Formula  Symmetry  System  Functional  Remark  Result
InGaZnO₄ in the amorphous phase  -  O atom (bonded to 2 In, 1 Ga and 1 Zn; 3.48 Å from the defect) at interstitial H (charge +1; as a hydroxyl; nearest metals Zn at 2.3 Å, Zn at 2.4 Å, Zn at 2.5 Å, In at 2.5 Å and In at 2.7 Å)  LAK on r2SCAN geometries  such values missed their lab check; a learned potential made the glass  quadrupole coupling C_Q of ¹⁷O 1.43 MHz
Al at the Σ11 (113)[11̄0] STGB of Cu (fcc)  -  occupying Cu lattice sites, 4.72 solutes per nm²  LAK + Landauer transport  the same calculation in r2SCAN missed its lab check on pure metals' clean boundaries; may not be converged  specific resistance added to the clean boundary's 0.11 fΩ m²; specific resistance 0.177 fΩ m²; mean electron reflection probability 16.7 %; Landauer conductance per area 0.9427 ×10¹⁵ S/m²
gas-phase reaction P(NEt2)3 → P(NEt2)2 + NEt2  -  -  PBE0-D3(BJ)  -  P-N distance to the leaving ligand in the reactant 1.735 Å; total Wiberg-Mayer bond order to the leaving ligand 0.83; relaxed force constant of the bond that breaks 332 N/m; Bader charge on the leaving ligand in the reactant -0.68 e; electronic dissociation energy to unrelaxed fragments 325 kJ/mol
monoclinic HfO₂  P2₁/c, monoclinic  hafnium-site tungsten (W_Hf)  r2SCAN with HSE06 band edges  such peaks were too low in GaN  emission peak if radiative (electron capture at charge +2) 2.11 eV
HCl-modified hydroxylated α-quartz SiO₂(0001), starting from 9.7 geminal silanols per nm² and adsorbing 5.6 HCl per nm²  -  1.44 nm² supercell  r2SCAN+rVV10  -  mean Bader charge (added H bonded to 1 O) 0.63 e; mean H-O bond length (added H bonded to 1 O) 1.028 Å
TiSi  Pnma  randomly placed Si vacancies, 12.0 per 100 lattice sites, or 24% of the Si sites  DFT (PBEsol)  the lattice partly rebuilt itself on relaxing; a cell changed shape, which a film might not allow; not fully relaxed  root-mean-square displacement of the atoms from their lattice sites 0.25 Å; largest principal strain against the perfect crystal at equal volume (in any cell, uncertain by up to 2 points) 5.7 %
bare α-Al2O3(0001)  -  C atom (in C4H12NSi; bonded to 3 H and C; one of 2 alike) of reacted SiH3(NEt2) (split into C4H12NSi (on Al and O) and H (on Al)), coverage 0.73 per nm²  r2SCAN ΔSCF on r2SCAN+rVV10 geometries  not checked against measurements; other products may be lower  core-level C 1s binding-energy shift (relative to C bonded to 3 H and C in gaseous SiH3(NEt2)) -0.48 eV; initial-state part of the C 1s shift (relative to C bonded to 3 H and C in gaseous SiH3(NEt2)) 0.36 eV; final-state (screening) part of the C 1s shift (relative to C bonded to 3 H and C in gaseous SiH3(NEt2)) -0.84 eV
bare W(100)  -  one impact of a neutral 25 eV He atom, incident along the normal, on a line that passes 0.53 Å from W at the top and 1.73 Å from W 1.5 Å below the top, slab at 0 K, depths below the host's highest atom, negative above it  r2SCAN molecular dynamics  one trajectory, not a mean  distance from the projectile to its nearest atom (at 0.4 fs) 3.51 Å; distance from the projectile to its nearest atom (at 2.2 fs) 2.87 Å; distance from the projectile to its nearest atom (at 4.1 fs) 2.24 Å; distance from the projectile to its nearest atom (at 6 fs) 1.61 Å; distance from the projectile to its nearest atom (at 8.5 fs) 1.04 Å; distance from the projectile to its nearest atom (at 11.1 fs) 1.55 Å
clean Si-Co-Si trilayer-terminated CoSi₂(111)  -  Cl atom (bonded to Si of the surface; one of 2 alike) of reacted WCl5 (split into Cl2W (on Co and Si), 2 × Cl (on Si) and Cl (on Co and Si)), surface concentration Γ = 0.91 nm⁻²  r2SCAN on r2SCAN+rVV10 geometries  other products may be lower  Bader charge of Cl (ground state) -0.72 e; Bader charge of Cl (with the core hole, counting its charge) -0.06 e; adsorbate's gain of Bader electrons with the core hole (which overstates the charge transfer) 0.47
CsCl-type RhBe  -  crystal structure from r2SCAN  PBEsol + Boltzmann transport with a constant mean free path  not checked against measurements  transverse orbital magnetoresistance Δρ/ρ (averaged over three axes, with field times mean free path at 100 T nm) 0.24 %; transverse orbital magnetoresistance Δρ/ρ (averaged over three axes, with field times mean free path at 1000 T nm) 11 %; longitudinal orbital magnetoresistance Δρ/ρ (averaged over three axes, with field times mean free path at 100 T nm) 0.055 %; longitudinal orbital magnetoresistance Δρ/ρ (averaged over three axes, with field times mean free path at 1000 T nm) 1.7 %
HCOOH/(2×2)-O/Ru(0001) with a quarter monolayer of hcp-site O  -  adsorbed as the whole molecule, 0.99 per square nanometre  vdW-DF2  -  shortest bond from adsorbate O to surface Ru 2.27 Å
CH3CHCHC adsorbed on Si-terminated C49-TiSi2(021) (axes a < c < b)  -  -  RPBE//rev-vdW-DF2  the same calculation in rev-vdW-DF2 missed its lab check  formation energy (against CH4(g) and H2(g)) 4.77 eV
CuAl  C2/m, monoclinic  aluminum-site nickel (Ni_Al), crystallographic position 2d, occupied by Al in the ideal crystal, for the cell choice having β = 125°  DFT (r2SCAN)  -  relaxation volume (240-site supercell) -4.4 Å³; distance from the defect atom to the nearest Cu atom 2.41 Å; Bader charge of the Ni defect atom -0.74 e
gaseous NbBr4  -  name: niobium tetrabromide  ωB97M-V//ωB97X-D3(BJ)  -  change in the cation's energy on relaxing from the neutral's geometry -0.21 eV; change in the anion's energy on relaxing from the neutral's geometry -0.39 eV
second transition state in the aqueous cleavage of the Si-H bond of Si(GeH3)3-H (a cluster model of SiGe) by OH⁻  -  3 further explicit waters, etchant at 1 mol/L, associative path; at this point: Si-H breaks  B3LYP-D4/C-PCM  -  Si-H distance (bond to the leaving group) 2.334 Å; magnitude of the imaginary frequency 231 cm-1
gas-phase abstraction Ru(dmpd)2 + CH3 → Ru(CH3C(CH2)CHC(CH2)CH2)(dmpd) + CH4  -  dmpd: 2,4-dimethylpentadienyl  r2SCAN-D4//ωB97X-D3(BJ)  the same calculation in ωB97M-V missed its lab check on transition metals' reaction enthalpies  reaction enthalpy at 298 K -35.9 kJ/mol